1. Hf2Zr2Ta3NbSn4 (space group C2, no. 5): optPBE-vdW volume 21 Å³ per atom
2. Li6TaNbO8 (space group P-1, no. 2): DFT (PBEsol) volume 9 Å³ per atom
3. CsRb2Mg12As9 (space group Cmmm, no. 65): DFT (PBEsol) volume 26 Å³ per atom
4. AgZnAsO4 (space group I-4, no. 82): DFT (r2SCAN) volume 15 Å³ per atom